DFT-r2SCAN predicts that Fe2Co7 (space group P-62m) has a density of states within about 0.2 eV of the Fermi level of 0.800 states/eV per atom, a spin polarisation near the Fermi level of -67.52 % and a largest spin moment on one atom of 2.796 μB.

PBEsol+D3(BJ) gives SOI2 (space group P21/m) a calculated band gap of 1.20 eV.

MS-PBEl gives TiMo2S6 (space group Cm) (+2% biaxial strain in the (100) plane) a density of states within about 0.2 eV of the Fermi level of 0.256 states/eV per atom.

DFT (LDA) predicts that MnCo2Pb (space group Fm-3m) (remark: doubtful: it includes the strain energy of another functional's geometry) has an energy of formation of 0.34 eV/atom.

MACE-MPA-0 (machine-learned potential) gives Ti4NbN5 (space group I4/mmm) an elastic constant C44 of 106.6 GPa, a Poisson's ratio (Hill average) of 0.260, a longitudinal speed of sound in a polycrystal of 8.691 km/s, a transverse speed of sound in a polycrystal of 4.948 km/s and an elastic Debye temperature of 764.0 K.

WC gives SiGe (space group P3m1) a volume of 21.4 Å³/atom.

DFT-PBEsol gives ordered Hf0.25Zr0.75S1.5Se0.5 (space group R-3m) a lowest optical phonon at the zone centre (negative if imaginary) of 56.40 cm⁻¹.

GLLB-SC predicts that C10H6Tl2F4N4 (space group C2/m) (at 1 GPa) (remark: doubtful) has a hole mass (harmonic mean over directions) of 2.715 m_e.

r2SCANh gives Hf2SnS5Se (space group P3m1) (+3% biaxial strain in the (0001) plane, other dimensions held) a calculated smallest direct gap of 2.323 eV.

DFT-HSE06 predicts that ordered PbMo0.5W0.5O4 (space group I-4) has a calculated band gap of 4.16 eV.

DFT-PBEsol predicts that Ta2CrFeRu2 (space group C2/m) (+4.5% uniaxial strain along [100]) has a volume of 14.3 Å³/atom.

DFT (LDA) predicts that Hg3SbI3 (space group Pm) (remark: doubtful: the gap is so narrow that the bands may be inverted) has a hole mass (harmonic mean over directions) of 0.053 m_e.